Calculated properties

* Si-C bond breaking by NH2O⁻ in the water-solvated Si(OSiH3)2(OH)-CH3 cluster model of a low-permittivity organosilicate, 3 further explicit waters, etchant at 1 mol/L, associative path: ωB97M-V/C-PCM//B3LYP-D4 (remark: this method missed its lab check; the change with temperature is unreliable; B3LYP-D4 and ωB97M-V disagree, so the saddle may be misplaced) per-bond log10 TST rate (rate in s⁻¹) for 1 M etchant at T = 80 °C -9.3
* a-In-Ga-O (cation ratio In:Ga = 2:1), In atom (bonded to 6 O; 3.80 Å from the defect) at an O vacancy holding one H (charge +1; as H on metal; the missing O was bonded to 2 In and 2 Ga; nearest metals In at 1.9 Å, Ga at 2.0 Å, In at 2.1 Å, Ga at 2.9 Å and Ga at 3.6 Å): r²SCAN (remark: such values missed their lab check, which had only other elements; a learned potential made the glass; includes a lasting rearrangement of the glass) C_Q (e²qQ/h) of ¹¹⁵In 214 MHz, electric field gradient asymmetry parameter 0.15
* GeO2-on-germanium system with (001) substrate orientation, Ge atom (bonded to 4 Ge at 2.45 to 2.50 Å; 3.2 Å from the defect's centre; 2.0 Å into the Ge from the interface) at interstitial H (charge +1; 4.1 Å into the Ge from the interface) in a stack: r2SCAN ΔSCF on HSE06 geometries (remark: atoms' shifts narrowly missed their lab check; one small model of the interface) Ge 2p BE shift vs. the same atom without the defect 0.30 eV
* amorphous Ga-Zn oxide (Ga:Zn = 1:2), O atom (bonded to 2 Ga and 2 Zn; 3.29 Å from the defect) at interstitial H (charge +1; as a hydroxyl; nearest metals Zn at 2.5 Å, Zn at 2.5 Å, Zn at 2.5 Å, Zn at 2.8 Å and Zn at 2.8 Å): r²SCAN (remark: not checked against measurements; a learned potential made the glass; without the cell's charged background, about 0.2 eV higher per unit of positive charge; with the core hole its sign may differ) initial-state O 1s binding energy relative to the average for oxygen in the defect-free film 0.32 eV, O 1s binding energy shift in the initial-state approximation, relative to the same atom without the defect 0.37 eV
* C substituting for O, with H added, near the a-Al2O3/a-InGa3Zn2O8 interface, 1.0 Å into the amorphous InGa3Zn2O8 from interface 1: TASK (remark: one site in one model; a metastable level in HSE06; the passivant doesn't stay bonded at the defect; includes a wider rearrangement of the stack; an unsure charge correction; its depth differs with its charge; the same calculation in HSE06 missed its lab check) Et − Ev (+3/+2), a-InGa3Zn2O8 1.42 eV
* fluorinated m-HfO2(-111) with 18.3 F/nm², reaction Hf* + 4 F* + 4 C2H6(g) → Hf vacancy + Hf(C2H5)4(g) + 4 HF(g) at a top Hf atom (originally bonded to 6 F; already out on the surface, 6.3 Å from its lattice site), in a rebuilt form of the surface, 1.31 nm² cell: RPBE//r2SCAN+rVV10 (remark: r2SCAN+rVV10 missed its lab check on which materials etch; the surface has many rebuilt forms, and lower ones may exist; the surface is metastable, as it has a lower form) overall reaction energy, normalised to the number of atoms removed 11.04 eV
* Zr_Rh in the first atomic plane of stepped Rh(211): rev-vdW-DF2 perpendicular height of zirconium measured from the outermost atoms of the clean surface 0.15 angstrom, off-center displacement of Zr 0.22 angstrom, Zr–Rh nearest-neighbour distance 2.60 angstrom, atoms-in-molecules (AIM) charge of zirconium 1.44 e, Δr_max (host atoms) 0.06 angstrom
* monoclinic zirconium dioxide in P21/c, substitutional chlorine impurity at the oxygen site adjacent to a substitutional tantalum impurity at the zirconium site, charge -1, spin 1/2, on the O site with 3 Zr at a mean 2.09 Å, about C1 symmetry, nucleus: Zr with 7 O at 2.07 to 2.30 Å, 3.39 Å from the atom with the most spin: PBEsol on HSE06 geometries (remark: hardly checked against measurements for such a metal; this charge is never the stable one; the isotropic part lacks core polarization) anisotropic component (A∥ − A_iso)/2 of the ⁹¹Zr hyperfine tensor 0.67 MHz
* clean Ge(100)-p(2×2) with buckled dimers, C atom (bonded to H, 2 C and Co; one of 5 alike) of intact adsorbed CoCp(CO)2, coverage 0.78 per nm²: HSE06 ΔSCF on r2SCAN+rVV10 geometries (remark: its lab check passed, but had no case like this; less sure, as electrons probably drifted into a level that the hole pulls down) C 1s core ionization energy (relative to the vacuum level of the surface with no adsorbate, calibrated using one experimental peak) 290.42 eV
* amorphous In-Zn oxide (In:Zn = 1:1), O atom (bonded to 4 Zn; 3.46 Å from the defect) at interstitial H (charge -1; as a hydroxyl; nearest metals Zn at 2.4 Å, Zn at 2.5 Å, Zn at 2.8 Å, Zn at 2.8 Å and Zn at 2.8 Å): r²SCAN (remark: such values missed their lab check; a learned potential made the glass; it may ionize in a larger cell; metals trap two of the electrons, and in HSE06 such forms are almost never as stable as charge +1) ¹⁷O C_Q 2.14 MHz, electric field gradient asymmetry parameter 0.83
* tantalum diboride (TaB2) in P6/mmm, germanium diffusion by exchange with a vacancy, on Ta's site, paired with a vacancy of Ta: PBEsol on r2SCAN geometries (remark: the same calculation in r2SCAN missed its lab check) extrinsic diffusion activation energy (fixed vacancy concentration) 4.83 eV
* NH/TiN(111) (1 ML, bulk-continuation N sites), I atom (bonded to Hf; accepting an H bond from N; one of 4 alike) of intact adsorbed HfI4, coverage 1.08 per nm²: r2SCAN on r2SCAN+rVV10 geometries (remark: an idealized termination) Bader atomic charge q(I) in the electronic ground state -0.55 e, final-state Bader charge of I, including the core-hole charge 0.04 e, adsorbate's uptake of Bader electrons in response to core ionisation (overstates the charge transfer) 0.53, full span of initial-state I 3d5/2 XPS shifts within the set of like atoms (highest − lowest) 0.08 eV